rSCAN gives a sheet of CrPI (two layers, parallel, P over a hollow) (remark: doubtful) a work function of 4.76 eV. GFN1-xTB (tight binding) predicts that WMoSe4 [P-6m2] has a bulk modulus of 49 GPa. GGA-PBEsol gives ZrTiSi2 [P21/m] a volume of 16.0 Å³ per atom. GGA-PBE predicts that rutile O2Sn has a lattice constant a of 4.816 Å, a lattice constant c of 3.230 Å, a density of 6.681 g/cm³, a mean distance to the nearest neighbour of 2.084 Å and a mean distance from Sn to its 6 nearest neighbours of 2.086 Å. In experiments on O2Sn (P42/mnm), a = 4.737, c = 3.186 Å (rutile, low temperature) and the density is 6.992 g/cm³ (cassiterite, 299 K, X-ray diffraction).